Simulation summary

IGZO (InGaZnO₄) in #10, N replacing O (NO), cation-ordered supercell, global-minimum configuration found per charge state; DFT (r2SCAN) (remark: not checked against measurements); lowest principal elastic dipole moment at charge -1 and EF = Ev (positive sign: defect expands the lattice): -1.2 eV; intermediate principal value of the elastic dipole tensor (positive = expansive) for charge state -1, Fermi level at the VBM: 2.4 eV; largest principal value of the elastic dipole tensor in charge state -1 with the Fermi level at the VBM (positive for lattice expansion): 2.7 eV
quartz (silica) in #154, Bi replacing Si (BiSi), lowest-energy structure taken separately for each charge; hybrid DFT (HSE06) (remark: the supercell may bias an open shell's anisotropy; not checked against measurements); dE_f/dε for biaxial strain in the (001) plane, tension positive, q = 0: -68 meV/%; strain derivative of the defect formation energy for uniaxial stress along [100] (tensile strain positive), charge state 0, minimum over defect orientations: -53 meV/%; highest slope of formation energy vs. tensile strain among defect orientations, uniaxial stress along [100], charge 0: 6 meV/%